DFT results

LiBSe<sub>2</sub> [I-42d] / MACE-MPA-0 (machine-learned potential) / bulk modulus B: 57 GPa
Mg<sub>4</sub>GeSe<sub>3</sub>S<sub>2</sub> [Cm] / r2SCAN / formation energy: -1.2 eV per atom